A surface Hf atom (bonded to 6 O, and to S of the adsorbate; 1.8 Å below the adsorbate-free surface's top heavy atom) beside intact adsorbed BuSH on hydroxylated m-HfO₂(1̄11) slab with 2.3 singly coordinated and 2.3 bridge-bonded OH groups per nm² of surface (θ = 0.76 nm⁻²) was studied in PBEsol ΔSCF on r²SCAN+rVV10 geometries (remark: its lab check passed, but had no case like this; its calibration, in a metal, may not carry over; less sure for a transition metal in a compound), where its Hf 4f7/2 core-level binding energy (CLBE, from the surface's pre-adsorption vacuum level, aligned to one measured peak) equals 21.03 eV.

A C atom (bonded to 3 H and C; one of 3 alike) of intact adsorbed InEt3 on a-InGaZnO₄ with OH coverage of 6.9 nm⁻² (θ = 0.86 nm⁻²) was studied in PBEsol ΔSCF on r²SCAN+rVV10 geometries (remark: its lab check passed, but had no case like this; one small patch, and a learned potential made the glass; the surface is metastable, as it has a lower form), where its C 1s core-level binding energy (CLBE, from the surface's pre-adsorption vacuum level, aligned to one measured peak) equals 289.16 eV.

Cleavage fracture on (0001) planes in Ru [P6₃/mmc] (bulk interplanar distance at the cut d = 2.13 Å) was studied in r²SCAN, where its unrelaxed separation energy at an opening displacement of 1.05 Å equals 3.420 J m⁻², its unrelaxed separation energy at an opening displacement of 1.4 Å equals 4.313 J m⁻², its unrelaxed separation energy at an opening displacement of 1.9 Å equals 5.119 J m⁻², its unrelaxed separation energy at an opening displacement of 2.6 Å equals 5.614 J m⁻², its unrelaxed separation energy at an opening displacement of 3.6 Å equals 5.821 J m⁻² and its ideal work of separation (rigid, fully separated) equals 5.877 J m⁻².

Within PBEsol ΔSCF on r²SCAN+rVV10 geometries, a C atom (in C6H18N3O3Sn; bonded to 2 H, N and O) of the adsorbed product of the step O-Sn(NMe2)3* + O3 → O-Sn(NMe2)2(NMeCH2-OOOH)* (earlier: Sn(NMe2)4 binds at O-H and loses NMe2 as HNMe2) on α-cristobalite SiO2(101) with 4.9 single silanols per nm² (coverage 0.61 per nm²) (remark: its lab check passed, but had no case like this; the product may have lower forms) is found to have a C 1s core-level binding energy (CLBE, from the surface's pre-adsorption vacuum level, aligned to one measured peak) of 293.03 eV.

Within r²SCAN, a defect pair of Pt on a lattice site and Sn on a lattice site in diamond cubic Si [Fd3̄m] (total spin moment of 1 μB in the +1 charge state and 0 μB in the 0 charge state) (remark: the spin is unsure; this method missed its lab check) is found to have an ε(+/0) − E_v of 0.23 eV and an E_c − ε(+/0) of 0.54 eV.

a free-standing (011) film of 8 cation layers cut from monoclinic (P21/c) Hf0.5Zr0.5O2 (Hf and Zr in alternate planes, at +1.5% biaxial strain, bare) was studied in one-shot HSE06 on r²SCAN+rVV10 orbitals and geometries (remark: not checked against measurements; the k-mesh can miss a band edge), where its ionization potential (IP) at the face with the higher vacuum level equals 7.01 eV, its ionisation potential referenced to the lower of the two faces' vacuum levels equals 6.97 eV, its electron affinity (E_vac − E_C), higher-E_vac face equals 1.74 eV, its EA (lower-vacuum-level face) equals 1.71 eV and its calculated E_g (counting any surface states) equals 5.3 eV.

Within HSE, a defect pair of Si-site P and H at an interstitial site in β-Si₃N₄ (spin-polarized, total moment 0 μB at charge state +2 and 1 μB at charge state +1, not the lowest-energy structure but a metastable one at charge state +2) (remark: a lower electronic state was found; it has rearranged away from the named sites; one charge is never the lowest (negative U); the pair isn't bound at some charges; the carrier changes its orbital on the way; one vibration describes it poorly; such barriers missed their lab check, and real ones can be far lower) is found to have a classical thermal barrier for hole capture from the 1D configuration-coordinate model, starting charge state +1 of 0.25 eV.

The reaction Ru(PhEt)(Et-chd·H)* + H2 → Ru(Et-chd·H)(H2)* + PhEt (with further changes of bonds) on amorphous Al₂O₃ (7.2 OH/nm²) after the reaction O-H* + Ru(PhEt)(Et-chd) → O-Ru(PhEt)(Et-chd·H)* (surface cell area 1.11 nm²) was studied in rev-vdW-DF2//r²SCAN+rVV10 (remark: not checked against measurements; a higher saddle may lie on the way; a lower path may exist; one patch of a glass that a learned potential made; the slab has a lower form), where its activation energy E_a referenced to the adsorbed state equals 0.41 eV and its E_TS relative to the separated reactants equals 0.30 eV.

An O atom (neighbours In at 2.07 Å (which has 5 O), In at 2.13 Å (5 O), In at 2.16 Å (6 O)) in amorphous mixed oxide of indium, gallium and zinc in the atomic proportions 4:2:3 (lower-energy rearrangement of defect-free quenched sample 3, with a broadening of 1 eV, photon energies calibrated to the peak measured for ZnO) was studied in r²SCAN with half a core hole (remark: not checked against measurements; a learned potential made the glass), where its σ_peak (O K-edge absorption, 1st of 3 peaks) equals 1.30 Mb, its X-ray absorption cross-section σ at the 2nd of 3 O K-edge peaks equals 0.71 Mb and its O K-edge NEXAFS cross section at the 3rd of 3 maxima equals 0.48 Mb.

the reaction SiFCH3* → CH3* + SiF* on Si-terminated C54-TiSi2(111) was studied in r²SCAN+rVV10//rev-vdW-DF2 (remark: the same calculation in rev-vdW-DF2 missed its lab check; the surface itself rearranges), where its E_a from the adsorbed reactant equals 1.48 eV.

Within LAK, ZrOsGe [P6̄2m] (structure optimized with r2SCAN) is found to have a (ρ₀λ)_a, constant mean free path of 34.6 ×10⁻¹⁶ Ω m², a c-axis ρ₀λ figure of merit in the constant-mean-free-path approximation of 7.63 ×10⁻¹⁶ Ω m² and a resistivity scaling figure of merit ρλ (constant-λ approximation, from orientation-averaged σ) of 15.9 ×10⁻¹⁶ Ω m².